Simulation summary

[PBEsol on rescaled r2SCAN geometries] moly disilicide (space group I4/mmm), (001) cleavage through a layer of substitutional As on Si sites, C11b structure, 2.44 As per nm² or 1 per 4 primitive cells of the plane, neutral cell, cut between atomic planes 1.33 Å apart, with Si outermost on both sides (remark: not checked against measurements): change in the relaxed work of separation per As atom (its segregation energy from the crystal to the new surface, negative if it embrittles) = -1.54 eV, relative change in the relaxed work of separation (from the pure crystal's) = -11.5 %, relaxed work of separation (both faces together) = 4.67 J/m²